Crystal, System, Theory, Remark, Result
"TiN(111) covered by 2/3 ML O + 1/3 ML OH, both on the N sites that continue the bulk lattice", "Si atom (in C6H19N2Si, which has no bond to the surface; bonded to 2 N and 2 C) of reacted SiMe2(NMe2)2 (turned into C6H19N2Si (with H from the slab, with no bond to the surface)), 1.08 nm⁻² coverage", r2SCAN on r2SCAN+rVV10 geometries, "an idealized termination; other products may be lower; the hole is probably overscreened in this small cell; a charge-transfer final state, so the main line may lie higher", "Q_Bader of Si (final state, incl. core-hole charge) 2.31 e; adsorbate Bader electron gain in the core-hole state (overstates charge transfer) 0.63"
AlAs, "interstitial O, minimum-energy geometry along the jump path", HSE06 hybrid DFT, a rival form or path lies close; not checked against measurements, "algebraically smallest eigenvalue of P_ij, the elastic dipole tensor, in the 0 charge state (positive if the crystal expands) 2.5 eV; median of the three elastic dipole tensor eigenvalues for the defect with charge 0 (positive when the crystal tends to expand) 2.9 eV; largest eigenvalue of the defect force-dipole tensor at charge 0 (positive when the defect expands the lattice) 13.3 eV"